Computed values

HSE06 run on BaSr4Ca (Amm2, No. 38) finished: bulk modulus = 11 GPa
PBEsol run on PtAl4Si (R-3m) finished: bulk modulus = 105 GPa
optB88-vdW run on Ba2Sr2P2O (I4/mmm) finished: bulk modulus = 51 GPa
PET-OMAD-S (machine-learned potential) run on CdZnPb2As4 (I-4, No. 82) finished: bulk modulus = 48 GPa
PBEsol run on ScRuCoP2 (I-4m2, No. 119) finished: bulk modulus = 199 GPa
r²SCAN run on FePd6Au5 (Cmmm, No. 65) finished: bulk modulus = 168 GPa
SevenNet-l3i5 (machine-learned potential) run on MgHgZn2Se3S (Cm, No. 8) finished: bulk modulus = 51 GPa
PET-MAD-S 1.6 (machine-learned potential) run on Cs2LiSb (Cmcm, No. 63) finished: bulk modulus = 12 GPa
r²SCAN run on SrIn2P2 (C2/m, No. 12) finished: bulk modulus = 57 GPa
BLYP run on Sr6AlGaO2 (Fm-3m) finished: bulk modulus = 37 GPa
r²SCAN run on Zn4SeS3 (Cm, No. 8) finished: bulk modulus = 76 GPa
PET-OMat-S (machine-learned potential) run on HfZr2N (R-3m, No. 166) finished: bulk modulus = 118 GPa
PET-OMat-S (machine-learned potential) run on Pd8Cu (I4/mmm) finished: bulk modulus = 158 GPa
rVV10 run on Mg2MnI6 (P-31m, No. 162) finished: bulk modulus = 20 GPa
PBEsol run on SrCaLa2Ag2Te6 (Pm, No. 6) finished: bulk modulus = 39 GPa
PET-MAD-S 1.6 (machine-learned potential) run on MgZn3Cd6S2Te8 (P1, No. 1) finished: bulk modulus = 43 GPa
PBEsol run on Mg2Zn3SSe4 (P1, No. 1) finished: bulk modulus = 60 GPa
PET-OMAD-S (machine-learned potential) run on Pt2Pd8Bi (C2/m, No. 12) finished: bulk modulus = 184 GPa
MACE-MPA-0 (machine-learned potential) run on MgZnSe2 (Cm) finished: bulk modulus = 51 GPa
SevenNet-0 (machine-learned potential) run on GdNiGa (P-62m) finished: bulk modulus = 92 GPa
PBEsol run on CdZnGe2As4 (I-4, No. 82) finished: bulk modulus = 64 GPa
PET-OMat-S (machine-learned potential) run on Pd4NiPt4 (I4/mmm, No. 139) finished: bulk modulus = 198 GPa
PBEsol run on MgZr2N (R3m, No. 160) finished: bulk modulus = 99 GPa
PBEsol run on AgHgS (C2/m) (remark: doubtful: it relaxed to a cell whose proportions differ from the given one's by over 8%) finished: bulk modulus = 30 GPa